compound  space group  measured  functional  remark  result
KH4F5  I-42m  KH4F5 (scheelite type, I41/a): density 1.7 g/cm³ (single crystal, X-ray density, single-crystal X-ray diffraction)  DFT-PBE  -  density 1.60 g/cm³; energy relative to the most stable decomposition products 29 meV atom⁻¹; atomisation energy per atom 3.46 eV/atom
OsAsTe  P21212  -  hybrid DFT (HSE06)  -  calculated Eg^dir 1.49 eV
Ba2Zn3Si2O9  R3  -  DFT (r2SCAN)  -  calculated Eg 2.72 eV
Lu2Ni2Sn  Immm  -  DFT (r2SCAN)  -  density 10.43 g/cm³; energy relative to the most stable decomposition products 15 meV atom⁻¹; atomisation energy per atom 4.83 eV/atom; DOS at EF 0.63 per eV per atom
Lu4Zr3O12  P-1  -  DFT (r2SCAN)  -  density 8.00 g/cm³; energy relative to the most stable decomposition products -18 meV atom⁻¹; atomisation energy per atom 7.43 eV/atom
MnTcO3  Pnma  -  a study of an altermagnet's splitting in HSE06 (with r2SCAN+U's k-mesh correction)  from a coarse k-mesh  HSE06 mean altermagnetic band splitting 0.049 eV
LiInCr4O8  F-43m  -  r2SCAN+U  the magnetic order is undecided  maximum local magnetic moment 2.42 Bohr magnetons; magnetisation μ0M 0.00 T; energy by which FM order is favored over the best competing order -15 meV per magnetic atom
Y(OH)F2·H2O  Pbcm  -  DD-r2SCANH with spin-orbit coupling  -  difference between the lowest direct and fundamental band gaps (E_dir − Eg) in DD-r2SCANH 0.00 eV
Mn2(SO4)3  P21/c  -  r2SCAN+U  the magnetic order is undecided  maximum local magnetic moment 3.39 Bohr magnetons; magnetisation μ0M 0.45 T
Cs2TlCl3  P-3m1  -  DD-RSH-CAM with spin-orbit coupling  -  calculated Eg^dir − Eg (DD-RSH-CAM) 0.18 eV
La2GeI2  Pnma  -  r2SCAN+rVV10  -  magnetic moment per atom 0.00 μ_B/atom
MnGa2S4  I-4  -  hybrid DFT (HSE06)  -  redshift of the HSE06 gap Eg upon FM alignment of the moments 0.35 eV; HSE06 band gap Eg for ferromagnetic ordering 3.17 eV